Computed values

At the HSE06 level, Na2MnO3 [C2/m] (wavelength: 214) shows a HSE06 refractive index at 214 nm of 1.96 and a double refraction at 214 nm calculated from HSE06 hybrid-functional bands of 0.332.